Simulation summary

When one adsorbed niobium atom at a step with a triangular microfacet (B type) on the (111) surface of palladium is calculated with transition-state theory on RPBE with PBEsol's prefactor (remark: the same calculation in r2SCAN+rVV10 missed its lab check on barriers; the adatom is metastable, as it's lower once it enters or rearranges the surface; the slab's magnetism may be an artefact; the prefactor is assumed, and may be tenfold off; only a scale, as the barrier is under 3 kT), the step-edge exchange rate per path for adatom descent at 25 °C is 2.3e+11 s⁻¹, the step-edge exchange rate per path for adatom descent at 100 °C is 4e+11 s⁻¹, the step-edge exchange rate per path for adatom descent at 250 °C is 7.8e+11 s⁻¹ and the step-edge exchange rate per path for adatom descent at 400 °C is 1.1e+12 s⁻¹. We ran ωB97M-V/C-PCM//B3LYP-D4 on HF + SiF₃(CH₂F) → CH₃F + SiF₄ (in water) (in pure water, 1 M undissociated molecules, continuum solvation only) (remark: checked against only a few measurements) and found that its change in Gibbs energy on reaction at 25 °C is -138.9 kJ mol⁻¹. When the step Ir(cyclo-CCH₂CH₂CHCHCH₂CH₂CH)(EtCp)* → Ir(EtCp)* + cyclo-CCH₂CH₂CHCHCH₂CH₂CH* on Ir(100) is calculated with optB88-vdW//rev-vdW-DF2 (remark: this method puts whole depositions too far uphill; an adsorbate's ring lies on the surface, and has nearly left its metal), the energy of reaction with all species adsorbed separately is -0.27 eV. We ran transition-state theory on r2SCAN+rVV10 on the reaction Te-O + NH3 → Te-NH2 + H-O of one molecule with one Te-O bond in amorphous TeO2 (at one 1.99 Å bond picked as typical, with the attacked Te bonded to 4 O, and the leaving O to 2 Te at an angle of 126° to the bond) (remark: not checked against measurements; a learned potential made the glass; may be several orders of magnitude too high; a higher saddle may lie on the way; no tunnelling or back reaction) and found that its log10 rate coefficient (s⁻¹, molecule already at the bond, 25 °C) is -8.8 and its log10 of the number of reactions per bond per second at 25 °C when equilibrated with the gas at 1 bar is -14.3. We ran PBE0-D3(BJ)//ωB97X-D3(BJ) on the gas-phase ligand-exchange reaction InF₃ + SiH₂Cl₂ → InHF₂ + SiHCl₂F (remark: not checked against measurements) and found that its enthalpy change from reactants to products at 298 K is -126.5 kJ mol⁻¹. When As on O's site in α-Ga2O3 (R-3c) (charge +5, As relaxed off the site, like an interstitial beside a vacancy, no free-carrier scattering, 1e20 defects/cm³, 300 K, relaxation-time approximation) is calculated with r2SCAN + T-matrix and Boltzmann transport (remark: this method missed its lab check on dopants that give free carriers; the defect's scattering is probably a little low; rough, as a distortion around the defect is nearly unstable), the frequency up to which the spectral thermal conductivity integrates to 50% of κ_lat is 2.6 THz and the Λph at 50% cumulative κph is 22 nm. When vacancy-mediated migration of Li in HfB₂ (P6/mmm) (Hf-site substitutional–vacancy pair, vacancy also on the Hf site) is calculated with DFT (r2SCAN), the Bader charge on Li at the saddle point is 0.85 e, the Li magnetic moment at the saddle point is 0 μ_B, the relaxation volume at the saddle point is 0.0 Å3, the closest Li-B contact in the saddle-point configuration is 2.23 Å and the closest Li-Hf contact in the saddle-point configuration is 2.57 Å. We ran CCSD(T)//ωB97X-D3(BJ) on the gas-phase reaction Al(CH₃)₂Cl + PH₃ → Al(CH₃)₂(PH₂) + HCl (remark: the same calculation in ωB97M-V missed its lab check on activation energies; the saddle lies below the separated products) and found that its H(TS) − H(separated reactants) at 298 K on the singlet (S = 0) surface is 110.2 kJ mol⁻¹. We ran r2SCAN-D4/SMD//B3LYP-D4 on the aqueous cleavage of the Ge-O bond of GeH2(SiH3)-OH (a cluster model of SiGe) by F⁻ (3 further explicit waters, etchant at 1 mol/L, associative path) (remark: this method missed its lab check) and found that its relative Gibbs energy of the pre-reactive complex (25 °C, separated reactants as zero) is 19.3 kJ mol⁻¹, its Gibbs free energy change for forming the intermediate adduct from the separated reactants at 25 °C is 40.2 kJ mol⁻¹ and its ΔG of the product complex vs. separated reactants (25 °C) is 75.4 kJ mol⁻¹. We ran DFT-PBEsol on a single W adatom on Cu(100) with Ag in a quarter of its top layer (remark: not checked against measurements; the adatom is metastable, as it's lower once it enters or rearranges the surface; the added element's arrangement is assumed) and found that its lowest-barrier direction's hop activation energy is 0.784 eV and its exchange-mechanism migration barrier of the adatom at the surface is 0.335 eV. We ran DFT (r2SCAN) on the (N_O + Ca_Y) complex in bixbyite Y₂O₃ (C1-symmetric defect with net charge +1) and found that its N–O bond length at the defect is 1.401 Å and its total spin magnetic moment is 1 μ_B. We ran optB88-vdW//rev-vdW-DF2 on the reaction cyclo[CH₂CH₂CHCHCH₂CHCHCH]* → cyclo[CH₂CH₂CHCHCHCHCHCH]* + H* on Al/Cu-terminated η2-CuAl(001) (axes b < c < a) (remark: not checked against measurements) and found that its energy of reaction with all species adsorbed separately is -0.12 eV.